Q: What does r²SCANh give for rhombohedral Ti₇SiO₁₆ in R3̄?
A: The calculated band gap E_g is 2.50 eV.